{"formula": "SnTiS₂Se₂", "sg": "P3̄m1, no. 164", "xc": "rVV10", "remark": "without LO-TO splitting", "highest phonon wavenumber at q = 0 (without LO–TO splitting) [cm⁻¹]": 296}
{"formula": "ZnIrFe₂", "sg": "Cmmm, no. 65", "case": "↑↑↓", "xc": "LDA", "electronic density of states near the Fermi level (within about 0.4 eV) [states/eV per atom]": 1.139, "spin polarization around the Fermi energy [%]": -5.80, "highest spin moment of any atom [Bohr magnetons]": 2.011, "energy relative to the FM-initialized state [meV per Fe atom]": 48.92}
{"formula": "GaCdPd₁₀As₂", "sg": "Pmmm, no. 47", "xc": "r2SCAN+rVV10", "remark": "doubtful: it includes the strain energy of another functional's geometry", "heat of formation [eV atom⁻¹]": -0.46}
{"formula": "Sn₂ZrS₄Se₂", "sg": "C2/m, no. 12", "xc": "rev-vdW-DF2", "remark": "doubtful: the gap is so narrow that the bands may be inverted", "electron effective mass m* [m0]": 0.80}